Simulation summary

Ga2S3 (Imm2, #44), conduction electrons by r²SCAN+SOC => Seebeck coefficient at 600 K (doping 1e+18 per cm³) -426 μV/K, Seebeck coefficient at 600 K (doping 1e+19 per cm³) -236 μV/K, Seebeck coefficient at 600 K (doping 1e+20 per cm³) -109 μV/K
MgZnTe2 (Cm), electrons by r²SCAN+SOC => Seebeck coefficient at 600 K (doping 1e+18 per cm³) -396 μV/K, Seebeck coefficient at 600 K (doping 1e+19 per cm³) -216 μV/K, Seebeck coefficient at 600 K (doping 1e+20 per cm³) -113 μV/K